r2SCAN ΔSCF on r2SCAN+rVV10 geometries predicts that a surface O atom (bonded to 3 Hf; 3.9 Å below the adsorbate-free surface's top heavy atom) beside intact adsorbed AlMe3 on OH-terminated amorphous HfO2 (6.7 OH nm⁻²) (areal coverage of 0.84 per square nanometer) (remark: its lab check passed, but had no case like this; one small patch, and a learned potential made the glass; a bond of the surface opens) has a core-level O 1s binding energy (from the vacuum level of the adsorbate-free surface, calibrated to one measured line) of 534.28 eV, a core-level O 1s binding-energy shift (relative to the substrate's own line) of -0.07 eV, an initial-state part of the O 1s shift (relative to the substrate's own line) of -0.14 eV and a final-state (screening) part of the O 1s shift (relative to the substrate's own line) of 0.07 eV.

r2SCAN ΔSCF on r2SCAN+rVV10 geometries predicts that an O atom (in Cl3H3HfO4Ta; bonded to Ta and Hf; accepting an H bond from O) of the adsorbed product of the step Ta-O-H* + HfCl4 → Ta-O-HfCl3* + HCl (earlier: TaCl5 binds at O-H and loses Cl as HCl, then H2O replaces the grafted group's Cl with OH, releasing HCl (four times)) on (101) face of alpha-cristobalite SiO2 carrying 4.9 hydroxyls per square nanometre as single silanols (areal coverage of 0.61 per square nanometer) (remark: its lab check passed, but had no case like this; the product may have lower forms) has a core-level O 1s binding energy (from the vacuum level of the adsorbate-free surface, calibrated to one measured line) of 536.43 eV, a core-level O 1s binding-energy shift (relative to the substrate's own line) of -1.55 eV, an initial-state part of the O 1s shift (relative to the substrate's own line) of -0.35 eV and a final-state (screening) part of the O 1s shift (relative to the substrate's own line) of -1.20 eV.

r2SCAN ΔSCF on r2SCAN+rVV10 geometries gives a surface O atom (bonded to 2 Al, and to Hf of the adsorbate; accepting an H bond from O; level with the adsorbate-free surface's top heavy atom) beside the adsorbed product of the step O-HfCl3* + H2O → O-HfCl2(OH)* + HCl (earlier: HfCl4 binds at O-H and loses Cl as HCl) on hydroxylated α-Al2O3(0001) slab carrying 15.3 bridging OH groups per square nanometer of surface (areal coverage of 0.73 per square nanometer) (remark: its lab check passed, but had no case like this; the product may have lower forms) a core-level O 1s binding energy (from the vacuum level of the adsorbate-free surface, calibrated to one measured line) of 534.11 eV, a core-level O 1s binding-energy shift (relative to the substrate's own line) of -0.13 eV, an initial-state part of the O 1s shift (relative to the substrate's own line) of 0.02 eV and a final-state (screening) part of the O 1s shift (relative to the substrate's own line) of -0.15 eV.

r2SCAN ΔSCF on r2SCAN+rVV10 geometries predicts that a surface O atom (bonded to 3 Zr, and to Hf of the adsorbate; 0.4 Å below the adsorbate-free surface's top heavy atom) beside intact adsorbed HfCl4 on ZrO2(-111) (monoclinic, clean surface) (areal coverage of 0.75 per square nanometer) (remark: its lab check passed, but had no case like this; partly dissociated, with a bond stretched by over 18%) has a core-level O 1s binding energy (from the vacuum level of the adsorbate-free surface, calibrated to one measured line) of 535.37 eV, a core-level O 1s binding-energy shift (relative to the substrate's own line) of 0.22 eV, an initial-state part of the O 1s shift (relative to the substrate's own line) of 0.09 eV and a final-state (screening) part of the O 1s shift (relative to the substrate's own line) of 0.13 eV.

HSE06 ΔSCF on r2SCAN+rVV10 geometries gives an O atom (bonded to H and C; donating an H bond to O) of intact adsorbed hexafluoroacetylacetone (enol) on OH-terminated amorphous InGaZnO4 (6.9 OH nm⁻²) (areal coverage of 0.86 per square nanometer) (remark: its lab check passed, but had no case like this; one small patch, and a learned potential made the glass; the surface is metastable, as it has a lower form; at best metastable, as a reacted form is lower; a bond of the surface opens) a core-level O 1s binding energy (from the vacuum level of the adsorbate-free surface, calibrated to one measured line) of 537.93 eV and a core-level O 1s binding-energy shift (relative to the substrate's own line) of 3.40 eV.